Computed values

r2SCANh gives Fe substituting for Al in YAlO3 (space group Pnma) (1 in 8) a theoretical largest energy gap near the Fermi level of 3.427 eV, a theoretical HOMO-LUMO energy gap ΔE_HL of 3.427 eV, a total magnetic moment per cell of 5 Bohr magnetons and a largest atomic spin magnetic moment of 4.109 Bohr magnetons. AM05 predicts that a neutral Pd vacancy defect (5-fold site) in Ga4CuPd3Y2 (space group P-4m2) (30-atom supercell, referenced to the pure elements) (remark: doubtful: it includes the strain energy of another functional's geometry) has a defect formation enthalpy ΔH_f of 1.68 eV.